First-principles data

We ran PET-OMat-S (machine-learned potential) on MoTi4N5 in No. 166 and found that its lowest optical phonon at the zone centre (negative if imaginary) is 106.6 cm⁻¹.